B20 nickel monosilicide (#198), -4.5% [111] uniaxial strain by DFT (PBE) (remark: doubtful: the k-mesh, or the interpolation on it, may be too coarse) -> electronic density of states near the Fermi level (within about 0.2 eV) 0.347 states/eV per atom
Ga<sub>2</sub>SeTe<sub>2</sub>, sheet by DFT (PBE) -> electronic density of states near the Fermi level (within about 0.2 eV) 0.381 states/eV per atom
NbRuCo<sub>2</sub> (#123) by LDA (VWN) -> electronic density of states near the Fermi level (within about 0.2 eV) 1.031 states/eV per atom, avg. Fermi velocity v<sub>F</sub> 3.306 10⁵ m/s
KVSe<sub>2</sub> (#160) by DFT (PBE) -> electronic density of states near the Fermi level (within about 0.2 eV) 1.063 states/eV per atom, avg. Fermi velocity v<sub>F</sub> 0.935 10⁵ m/s, near-E<sub>F</sub> spin polarization 100 %, highest spin magnetic moment among all atomic sites 1.874 Bohr magnetons
HfZrSnSe<sub>6</sub> (#156) by LAK -> electronic density of states near the Fermi level (within about 0.2 eV) 0.330 states/eV per atom
AuZn<sub>2</sub> (#139), +2.25% [110] uniaxial strain by DFT (PBEsol) -> electronic density of states near the Fermi level (within about 0.2 eV) 0.268 states/eV per atom, avg. Fermi velocity v<sub>F</sub> 11.88 10⁵ m/s, uniaxial stress σ (positive in tension) 1.744 GPa
SrPbRu<sub>2</sub>O<sub>6</sub> (#121), (110) in-plane biaxial strain of +1%, no out-of-plane cell relaxation by DFT (PBEsol) -> electronic density of states near the Fermi level (within about 0.2 eV) 0.531 states/eV per atom, near-E<sub>F</sub> spin polarization -24.17 %, highest spin magnetic moment among all atomic sites 0.858 Bohr magnetons, strain energy per atom 2.974 meV per atom, average in-plane stress (tensile positive) 4.213 GPa
Pd3Ni3GeSi2 (P-6), at 16 GPa by DFT (PBE) -> electronic density of states near the Fermi level (within about 0.2 eV) 0.224 states/eV per atom
TiPtSe2Te2 (P-3m1), at 1 GPa by DFT-LDA -> electronic density of states near the Fermi level (within about 0.2 eV) 0.666 states/eV per atom, near-E<sub>F</sub> spin polarization 14.32 %, highest spin magnetic moment among all atomic sites 0.102 Bohr magnetons
Pb2Ge2Se3Te3 (Cm), +3% biaxial strain in the (001) plane by r²SCAN+rVV10 -> electronic density of states near the Fermi level (within about 0.2 eV) 0.527 states/eV per atom
α-iron, -3.6% [001] uniaxial strain, lateral dimensions fixed by DFT (PBE) -> electronic density of states near the Fermi level (within about 0.2 eV) 0.920 states/eV per atom, avg. Fermi velocity v<sub>F</sub> 4.355 10⁵ m/s, near-E<sub>F</sub> spin polarization 40.52 %, highest spin magnetic moment among all atomic sites 2.062 Bohr magnetons [observed: unstrained Fe (Im-3m): ordered moment 2.2 μB (for Fe, polarized neutron diffraction)]
ordered W<sub>0.5</sub>Mo<sub>0.5</sub> (#166), at 3 GPa by WC (remark: doubtful: the k-mesh, or the interpolation on it, may be too coarse) -> electronic density of states near the Fermi level (within about 0.2 eV) 0.774 states/eV per atom, avg. Fermi velocity v<sub>F</sub> 6.822 10⁵ m/s